Computed values

Task: estimate the DFT-PBEsol result for ZrTi2N3 (space group P-3m1).
Answer: ΔE_f -1.93 eV/atom

Q: What does DFT-PBE give for ordered NiSi0.125Ge0.875 (space group Pm) (remark: doubtful: the average over energy may be far from the value at the Fermi level itself, and can even change the other way)?
A: The electronic DOS in a window of about ±0.4 eV centered on the Fermi energy is 0.296 states/eV per atom.

Q: What does DFT-PBEsol give for ordered Ge0.5Sn0.5O2 (space group Cmmm)?
A: The V/N is 10.8 Å³ per atom.

Task: estimate the DFT-PBEsol result for SrHfP2 (space group R-3m).
Answer: electronic DOS in a window of about ±0.2 eV centered on the Fermi energy 0.155 states/eV per atom, average v_F 5.939 10⁵ m/s, Hill shear modulus 53.77 GPa, Young's modulus (Voigt–Reuss–Hill average) 132.8 GPa, elastic modulus C11 148.9 GPa and elastic modulus C12 39.61 GPa

Task: estimate the DFT (LDA) result for CoPdGeSi (space group Pmn21) (fixed CoNiGeSi cell).
Answer: electronic DOS in a window of about ±0.2 eV centered on the Fermi energy 0.256 states/eV per atom

Task: estimate the DFT-PBEsol result for Al4PN3 (space group P-43m).
Answer: ΔE_f -1.00 eV/atom

Task: estimate the rev-vdW-DF2 result for HfZrSe4 (space group I-4m2).
Answer: V/N 26.0 Å³ per atom

Q: What does vdW-DF-C09 give for InB7P8 (space group Imm2) (remark: doubtful: it includes the strain energy of another functional's geometry)?
A: The ΔE_f is 0.39 eV/atom.

Task: estimate the DFT-PBEsol result for Mg2CdZnTe4 (space group Pm).
Answer: electron band mass 0.11 mₑ

Task: estimate the PET-OMat-S (machine-learned potential) result for LaSi2 (space group P6/mmm) (fixed LaGa2 cell).
Answer: lowest optical phonon frequency at Γ (imaginary shown as negative) 94.21 cm⁻¹

Task: estimate the SevenNet-l3i5 (machine-learned potential) result for LiY6Ag (space group P-6m2) (remark: without LO-TO splitting).
Answer: top zone-centre optical mode 251 cm⁻¹

Q: What does DFT-PBE give for Pb2SnO4 (space group P42/mbc) (+2.4% equibiaxial strain in (100), other strain components zero)?
A: The calculated direct gap E_g,dir is 2.052 eV.

Task: estimate the DFT-PBEsol result for Cr3GaO (space group Pm-3m) (on the lattice of Cr3GaN).
Answer: total magnetic moment per atom 0.00 Bohr magnetons per atom

Q: What does DFT-PBEsol give for Ga5AlAs6 (space group P3m1)?
A: The crystallographic density D_x is 5.022 g cm⁻³, the average nearest-neighbor distance is 2.451 Å, the length of lattice vector a is 3.994 Å, the c-axis length is 19.75 Å and the mean As-site bond distance (CN = 4) is 2.453 Å.

Task: estimate the DFT (LDA) result for Pt3Cd3ZnSn (space group Pmm2).
Answer: electronic DOS in a window of about ±0.2 eV centered on the Fermi energy 0.349 states/eV per atom

Q: What does GW (G0W0@PBEsol) give for ordered Al0.25Ga0.75P (space group P-43m) (ε_biax = -1.2% in the (001) plane)?
A: The calculated energy band gap is 1.92 eV.

Task: estimate the PBE+D3(BJ) result for SrSn2O3 (space group P21/m).
Answer: calculated energy band gap 1.21 eV

Task: estimate the rev-vdW-DF2 result for CuGeO2 (space group P4/nmm).
Answer: crystallographic density D_x 5.212 g cm⁻³, average nearest-neighbor distance 1.968 Å, length of lattice vector a 3.743 Å, c-axis length 7.647 Å and mean Cu-site bond distance (CN = 4) 1.915 Å

Task: estimate the PBE0@PBE result for BaSrZr2O6 (space group P4/mmm) (+3.6% equibiaxial strain in (001), other strain components zero).
Answer: calculated energy band gap 5.56 eV

Task: estimate the PBE+U result for Cr3NbO7 (space group P-1).
Answer: total magnetic moment per atom 0.82 Bohr magnetons per atom

Task: estimate the DFT-r2SCAN result for ordered SnS1.5Se0.5 (space group Imm2) (under uniaxial strain of -2.4% in the [100] direction).
Answer: length of lattice vector a 7.246 Å, cell parameter along the b axis 7.529 Å, c-axis length 10.65 Å, crystallographic density D_x 4.715 g cm⁻³, average nearest-neighbor distance 2.590 Å and shortest Sn–neighbor distance in the first coordination shell 2.562 Å

Task: estimate the PET-OMat-S (machine-learned potential) result for W3Ta4 (space group R-3m) (remark: without LO-TO splitting).
Answer: top zone-centre optical mode 172 cm⁻¹

Q: What does DFT-PBEsol give for MnCo3 (space group R-3m) (ε_biax = -1.5% in the (0001) plane)?
A: The (0001) out-of-plane strain is 0.980 %.

Task: estimate the DFT-PBE result for AlBAs2 (space group R3m) (under uniaxial strain of +3.6% in the [1-100] direction).
Answer: length of lattice vector a 3.814 Å, c-axis length 18.64 Å, crystallographic density D_x 4.070 g cm⁻³, average nearest-neighbor distance 2.202 Å, shortest As–neighbor distance in the first coordination shell 2.088 Å and longest As–neighbour distance in the first coordination sphere 2.486 Å